gaseous AsEt
functional: ωB97M-V//PBE0-D3(BJ)
multiplicity of the most stable spin state: 3